Calculated properties

oxygen vacancy near the a-ZrO<sub>2</sub>/a-Al<sub>2</sub>O<sub>3</sub> interface, 2.0 Å deep in the a-ZrO<sub>2</sub> layer measured from interface 1, bonded to 3 Zr by DFT-HSE06 (remark: one site in one model; this method missed its lab check) -> Fermi-contact term A<sub>iso</sub> for Zr-91, atom of highest spin density, q = +1 -205.6 MHz